Calculated properties

r2SCAN meta-GGA run on AuAgSc3 (Cmcm, no. 63) finished: plasma frequency = 3.06 eV, rms Fermi velocity = 3.09 ×10⁵ m/s, resistivity times mean free path = 17.9 ×10⁻¹⁶ Ω m², lowest plasma frequency = 1.57 eV, highest plasma frequency = 3.65 eV, resistivity times mean free path along best axis = 12.9 ×10⁻¹⁶ Ω m²
r2SCAN meta-GGA run on CoCu3Be4 (P4/mmm) finished: plasma frequency = 6.42 eV, rms Fermi velocity = 8.00 ×10⁵ m/s, resistivity times mean free path = 9.88 ×10⁻¹⁶ Ω m², lowest plasma frequency = 5.09 eV, highest plasma frequency = 7.00 eV, resistivity times mean free path along best axis = 8.32 ×10⁻¹⁶ Ω m²
r2SCAN meta-GGA run on ZrCuZn (Immm) finished: plasma frequency = 4.77 eV, rms Fermi velocity = 5.09 ×10⁵ m/s, resistivity times mean free path = 11.5 ×10⁻¹⁶ Ω m², lowest plasma frequency = 2.93 eV, highest plasma frequency = 7.10 eV, resistivity times mean free path along best axis = 5.48 ×10⁻¹⁶ Ω m²
r2SCAN meta-GGA run on AlZn2AuBa (Imm2, no. 44) finished: plasma frequency = 4.54 eV, rms Fermi velocity = 5.81 ×10⁵ m/s, resistivity times mean free path = 15.8 ×10⁻¹⁶ Ω m², lowest plasma frequency = 3.96 eV, highest plasma frequency = 4.96 eV, resistivity times mean free path along best axis = 13.4 ×10⁻¹⁶ Ω m²
r2SCAN meta-GGA run on In2AuBa2 (Amm2, no. 38) finished: plasma frequency = 3.53 eV, rms Fermi velocity = 5.33 ×10⁵ m/s, resistivity times mean free path = 22.1 ×10⁻¹⁶ Ω m², lowest plasma frequency = 2.00 eV, highest plasma frequency = 4.25 eV, resistivity times mean free path along best axis = 14.9 ×10⁻¹⁶ Ω m²
r2SCAN+rVV10 run on Ag2PoAt (P-1, no. 2) finished: plasma frequency = 1.03 eV, rms Fermi velocity = 4.65 ×10⁵ m/s, resistivity times mean free path = 234 ×10⁻¹⁶ Ω m², lowest plasma frequency = 0.70 eV, highest plasma frequency = 1.27 eV, resistivity times mean free path along best axis = 161 ×10⁻¹⁶ Ω m²
r2SCAN meta-GGA run on AlCoY3 (C2/m, no. 12) finished: plasma frequency = 1.86 eV, rms Fermi velocity = 2.25 ×10⁵ m/s, resistivity times mean free path = 34.5 ×10⁻¹⁶ Ω m², lowest plasma frequency = 1.34 eV, highest plasma frequency = 2.36 eV, resistivity times mean free path along best axis = 20.7 ×10⁻¹⁶ Ω m²
r2SCAN meta-GGA run on Pt5NiSc6 (Cmmm, no. 65) finished: plasma frequency = 6.15 eV, rms Fermi velocity = 6.69 ×10⁵ m/s, resistivity times mean free path = 8.93 ×10⁻¹⁶ Ω m², lowest plasma frequency = 6.02 eV, highest plasma frequency = 6.31 eV, resistivity times mean free path along best axis = 8.60 ×10⁻¹⁶ Ω m²